TiNbN2 (P-6m2); PET-OMAD-S (machine-learned potential); compression modulus: 272 GPa
Ni2PtZrSi4 (Pm); MACE-MPA-0 (machine-learned potential) (remark: doubtful: it relaxed to a cell whose proportions differ from the given one's by over 8%); compression modulus: 144 GPa
tetragonal thallium monoselenide; DFT-LDA; compression modulus: 35 GPa [measured: bulk modulus = 26.8 GPa (TlSe type (TlSe I), polycrystal, 298 K, high-pressure X-ray diffraction)]
SnHf2SiO8 (Imm2); PET-OMat-S (machine-learned potential); compression modulus: 202 GPa
zinc-blende NiO (F-43m); MACE-MPA-0 (machine-learned potential); compression modulus: 150 GPa [measured: NiO (NaCl type, Fm-3m): bulk modulus = 196 GPa (mean cation polyhedral modulus, equals crystal's by symmetry)]
NiCu3 (Pm-3m); DFT (PBEsol) (remark: doubtful); compression modulus: 181 GPa
SnAl2CdO6 (P-3m1); MACE-MPA-0+D3(BJ) (machine-learned potential); compression modulus: 120 GPa
Co3MoSi8 (Cmmm); SevenNet-0 (machine-learned potential) (remark: doubtful: it relaxed to a cell whose proportions differ from the given one's by over 8%); compression modulus: 172 GPa
Zr2LaKO6 (P4/mmm); DFT (PBE); compression modulus: 155 GPa
Sn5Ge4Pb (R3m); SevenNet-l3i5 (machine-learned potential); compression modulus: 43 GPa
cubic PbKCl3; DFT-LDA; compression modulus: 29 GPa
ordered Cd0.5Zn0.5O (P3m1); MACE-MPA-0 (machine-learned potential); compression modulus: 106 GPa